Simulation summary

K2Ni3TeO8 [#14] | r2SCAN+U | calculated bandgap energy: 0.42 eV
Na2PdAu3 [#166] | DFT (r2SCAN) | hyperbolic window width ΔE: 0.00 eV | chroma in the L*a*b* color space: 1 | CIE L*: 80 | color coordinate a*: 0.00 | b* color value (+ yellow, − blue): -1 | minimum plasma energy over polarizations: 4.22 eV